[r²SCAN+D3(BJ)] C10H10Fe [P21/c], at 4 GPa: lattice constant a = 5.298 Å, lattice parameter b = 7.617 Å, c-axis lattice parameter = 9.201 Å, ρ = 1.990 g/cm³, mean nearest-neighbor separation = 1.120 Å, shortest Fe–X distance (X in the first shell) = 2.015 Å
[r2SCAN meta-GGA] Ni5CuSb2 [I4/mmm]: lattice constant a = 5.299 Å, c-axis lattice parameter = 7.322 Å, ρ = 9.700 g/cm³, mean nearest-neighbor separation = 2.619 Å
[r2SCAN meta-GGA] W5Ta4 [P-3m1]: lattice constant a = 4.551 Å, c-axis lattice parameter = 8.366 Å, ρ = 18.18 g/cm³, mean nearest-neighbor separation = 2.739 Å
[r2SCAN meta-GGA] SrPd2SnP [I4mm], -2.4% biaxial strain in the (001) plane: lattice constant a = 4.348 Å, c-axis lattice parameter = 10.72 Å, ρ = 7.380 g/cm³, mean nearest-neighbor separation = 2.657 Å, shortest Sn–X distance (X in the first shell) = 2.661 Å, maximum first-shell Sn–neighbour separation r_max = 2.690 Å